Calculated properties

- Pr2Ni2Sn (space group No. 71): DFT (r2SCAN) D_calc 7.90 g/cc, formation energy ΔEcp relative to the most competing phases 48 meV/atom, DOS at the Fermi level 0.67 per eV per atom
- Hf3Mo2N3 (space group No. 139): DFT (r2SCAN) D_calc 12.50 g/cc, formation energy ΔEcp relative to the most competing phases -38 meV/atom, cohesive energy (E_coh) 7.07 eV atom⁻¹, DOS at the Fermi level 0.19 per eV per atom
- PdGa8Ge3Br32 (space group No. 12): rev-vdW-DF2 D_calc 4.07 g/cc
- BiGeTe3 (space group No. 148): r2SCAN+rVV10 D_calc 6.51 g/cc, formation energy ΔEcp relative to the most competing phases -28 meV/atom, cohesive energy (E_coh) 3.02 eV atom⁻¹
- Cu3POSe3 (space group Cm): DFT (r2SCAN) D_calc 5.22 g/cc, formation energy ΔEcp relative to the most competing phases 122 meV/atom, cohesive energy (E_coh) 3.60 eV atom⁻¹
- BaNd2CoO5 (space group No. 71): hybrid DFT (HSE06) D_calc 6.99 g/cc, formation energy ΔEcp relative to the most competing phases -5 meV/atom
- LiMg6RhBe8Si16P32 (space group No. 1): DFT (r2SCAN) D_calc 2.48 g/cc, cohesive energy (E_coh) 4.01 eV atom⁻¹
- La7ScTi8Sb8O48 (space group P312): DFT (r2SCAN) D_calc 5.47 g/cc, formation energy ΔEcp relative to the most competing phases 27 meV/atom, cohesive energy (E_coh) 5.95 eV atom⁻¹
- ThSnSe (space group No. 129), NSP calculation: r2SCAN+rVV10 D_calc 9.03 g/cc, cohesive energy (E_coh) 5.61 eV atom⁻¹, DOS at the Fermi level 0.223 per eV per atom
- half-Heusler lanthanum platinum bismuthide: DFT (r2SCAN) D_calc 10.80 g/cc, formation energy ΔEcp relative to the most competing phases -72 meV/atom, cohesive energy (E_coh) 5.13 eV atom⁻¹, DOS at the Fermi level 0.01 per eV per atom
- Al15TiW8O48 (space group No. 149): DFT (r2SCAN) D_calc 6.62 g/cc, formation energy ΔEcp relative to the most competing phases 51 meV/atom, cohesive energy (E_coh) 6.42 eV atom⁻¹, DOS at the Fermi level 0.18 per eV per atom
- alpha-BaZn2As2 (space group No. 62): DFT (r2SCAN) D_calc 5.99 g/cc, formation energy ΔEcp relative to the most competing phases -113 meV/atom, cohesive energy (E_coh) 2.98 eV atom⁻¹
- GeSiSe3 (space group No. 14): rev-vdW-DF2 D_calc 4.26 g/cc, formation energy ΔEcp relative to the most competing phases 23 meV/atom
- CuGe2As3 (space group No. 9): DFT (r2SCAN) D_calc 5.46 g/cc, formation energy ΔEcp relative to the most competing phases -12 meV/atom, cohesive energy (E_coh) 3.44 eV atom⁻¹, DOS at the Fermi level 0.03 per eV per atom
- Ta2NbN (space group No. 129): DFT (r2SCAN) D_calc 13.50 g/cc, formation energy ΔEcp relative to the most competing phases 150 meV/atom, cohesive energy (E_coh) 7.42 eV atom⁻¹, DOS at the Fermi level 0.71 per eV per atom
- Zr5TaSi4 (space group No. 127): DFT (r2SCAN) D_calc 6.85 g/cc, formation energy ΔEcp relative to the most competing phases 9 meV/atom, cohesive energy (E_coh) 6.40 eV atom⁻¹, DOS at the Fermi level 0.58 per eV per atom